DFT results

* Cd<sub>2</sub>Al in Cmmm: PET-OMAD-S (machine-learned potential) bulk modulus 61 GPa
* Sr<sub>2</sub>ThLi<sub>2</sub>S<sub>5</sub> in C2/m: MACE-MPA-0 (machine-learned potential) bulk modulus 47 GPa
* LaMo<sub>2</sub>Si<sub>2</sub>C in P4/mmm: r2SCAN bulk modulus 174 GPa
* Ca<sub>3</sub>GeO<sub>5</sub> in P-43m: HSE06 bulk modulus 103 GPa
* t-hafnium dioxide, at 2.5 GPa: PBEsol bulk modulus 221 GPa [observed: HfO2 (PbCl2 type, Pnma) at ambient pressure: bulk modulus = 340 GPa]
* CaCu<sub>2</sub>InS<sub>4</sub> in I-42m: PBEsol bulk modulus 67 GPa
* Sr2LaCu in P4mm: PBEsol bulk modulus 22 GPa
* Cs3La2ScS6 in Cm: HSE06 bulk modulus 40 GPa